formula; space group; case; theory; average distance d_avg from Ni to the 6 nearest atoms [Å]
NbCuNi; Pma2; 2 + 2 superlattice; PBEsol; 2.393